Computed values

In4Ga2P3As3 in P3m1 | MGGAC | average electron effective mass 0.12 m_0
GaTlCl<sub>3</sub>F<sub>3</sub> in P1, #1 | BLYP | average electron effective mass 0.72 m_0
CdCa<sub>2</sub>Te<sub>2</sub>S in Immm, #71 | LDA | average electron effective mass 0.62 m_0
In<sub>2</sub>LiAgSe<sub>4</sub> in I-4, #82 | GGA-PBEsol | average electron effective mass 0.11 m_0